DFT results

- Σ3 (112)/[1-10] STGB in IrAl crystallising in the CsCl type, mode I loading normal to the GB, 0 K, lateral lattice clamped, bicrystal with 40 sites, narrowest span 4.2 Å, interboundary distance 12 Å, 450 eV cutoff: r2SCAN meta-GGA (remark: not checked against measurements; usually a few % past an instability) theoretical tensile strength (peak normal stress) 30.9 GPa
- a-In–Ga–Zn–O with cation ratio In:Ga:Zn = 5:1:3, O atom (bonded to 1 In, 1 Ga and 2 Zn; 2.60 Å from the defect) at an O vacancy holding two H (charge 0; as two H on metals; the missing O was bonded to 2 In and 2 Zn; nearest metals In at 2.1 Å, Zn at 2.3 Å, In at 2.4 Å, Zn at 2.6 Å and Zn at 3.7 Å): r2SCAN meta-GGA (remark: such values missed their lab check; a learned potential made the glass) ¹⁷O QCC (C_Q) -1.48 MHz, quadrupole asymmetry parameter η 0.80
- the aqueous cleavage of the Si-Si bond of SiH2(SiH3)-SiH3 (a cluster model of silicon) by HF2⁻, no further explicit waters, etchant at 1 mol/L, associative path: LC-ωPBE-D3(BJ)/SMD//B3LYP-D4 (remark: this method missed its lab check; with so few waters the separated reactants lie too high, so the etchant seems too reactive) Gibbs free energy of association of the separated reactants into the reactant complex at 25 °C 29.5 kJ mol⁻¹, relative Gibbs energy of TS1 (Si-F formation, 25 °C, separated reactants taken as zero) 87.0 kJ mol⁻¹, Gibbs free energy of the first intermediate (adduct) relative to the separated reactants at 25 °C 62.2 kJ mol⁻¹, free energy of intermediate 2, with the bond cleaved and a new group on the centre, relative to the isolated reactants at 25 °C 95.6 kJ mol⁻¹, Gibbs energy ΔG of the post-reactive complex relative to the reactants at infinite separation (25 °C) -59.4 kJ mol⁻¹
- gas-phase reaction cyclo[CH2CH2CHCHCHCHCHCH] → cyclo[CCHCH2CHCHCHCHCH] + H2: r2SCAN-D4//PBE0-D3(BJ) (remark: not checked against measurements; a species has a lower, rearranged form) ΔrH(298 K) 107.7 kJ mol⁻¹
- amorphous oxide of In and Zn in the atomic ratio 1:3, O atom (bonded to 1 In and 2 Zn; 2.77 Å from the defect) at interstitial H (charge -1; as a hydroxyl; nearest metals In at 2.4 Å, In at 2.5 Å, Zn at 2.6 Å, Zn at 2.8 Å and In at 3.0 Å): r2SCAN meta-GGA (remark: not checked against measurements; a learned potential made the glass; it may ionize in a larger cell; metals trap two of the electrons, and in HSE06 such forms are almost never as stable as charge +1; without the cell's charged background, about 0.2 eV higher per unit of positive charge; with the core hole its sign may differ) O 1s binding energy shift without final-state effects, relative to the O average in the defect-free film -0.50 eV, initial-state contribution to the O 1s binding energy shift, referenced to the same atom with no defect present -0.26 eV
- adsorbed HCO on Ru(0001) with preadsorbed O at 9.8 atoms/nm², 1.02 nm² of surface per periodic cell: optB88-vdW//rev-vdW-DF2 (remark: the same calculation in rev-vdW-DF2 missed its lab check on clean surfaces; an adsorbed state may be short-lived) change in adsorption energy relative to the clean surface (positive = weaker binding) 0.51 eV
- Rh(CH2CHCHCH2)Cp adsorbed on Rh(211) precovered with 1.7 (Cp) per nm², 1.78 nm² of surface per periodic cell: rev-vdW-DF2 (remark: this method missed its lab check on clean surfaces; the search may have missed a lower arrangement of the layer) formation energy (against Rh(CH2CHCHCH2)Cp(g)) -2.74 eV, change in adsorption energy relative to the clean surface (positive = weaker binding) 1.10 eV
- elementary step CH2C(CH)CH2* + * → CH2C(C)CH2* + H* on Ni2Al3(10-11) with Al termination: r2SCAN+rVV10//rev-vdW-DF2 (remark: the same calculation in rev-vdW-DF2 missed its lab check) activation barrier relative to the adsorbed reactant 1.74 eV
- amorphous oxide of In and Ga in the atomic ratio 1:5, Ga atom (bonded to 4 O; 1.88 Å from the defect) at an O vacancy (charge +2; the missing O was bonded to 1 In and 2 Ga; nearest metals Ga at 1.9 Å, In at 2.2 Å, Ga at 2.3 Å, Ga at 3.2 Å and Ga at 3.3 Å): HSE06 on r2SCAN geometries (remark: such values missed their lab check; a learned potential made the glass) ⁷¹Ga C_Q 33.6 MHz
- protolytic elimination of HCl from SiCl3NH2 + NH3 to form SiCl2(NH2)2 in the gas phase: r2SCAN-D4//ωB97X-D3(BJ) ΔrH(298 K) 15.9 kJ mol⁻¹
- intermetallic Pd2Al3 [P-3m1], freestanding 1.9 nm (10-10) film, thickness 16 atomic layers, two Al-terminated surfaces, T = 300 K, I ∥ [0001]: RPBE on rescaled r2SCAN geometries (remark: not checked against measurements) conductance per unit width in the ballistic limit (Fermi energy shifted by -0.2 eV) 9.18 G₀/nm, conductance per unit width in the ballistic limit (Fermi energy shifted by -0.1 eV) 8.65 G₀/nm, conductance per unit width in the ballistic limit (Fermi energy shifted by +0.1 eV) 8.59 G₀/nm, conductance per unit width in the ballistic limit (Fermi energy shifted by +0.2 eV) 9.08 G₀/nm
- O transport along the Σ7 symmetric tilt grain boundary of fcc Au (boundary plane (321), tilt axis [-111]): DFT (PBEsol) (remark: the same calculation in r2SCAN missed its lab check) interstitial O migration energy along [-111] 0.22 eV, interstitial O migration energy along [1-45] 0.53 eV